Calculated properties

cubic Cs2TeCl6 (Fm-3m), (111) face, 17.4 Å film | PBEsol (remark: doubtful: it includes the strain energy of another functional's geometry) | specific surface energy: 0.1 J/m²
trigonal WMoC (P3m1), (11-20) face, 7.6 Å film | PBEsol | theoretical E_gap: 0.0 eV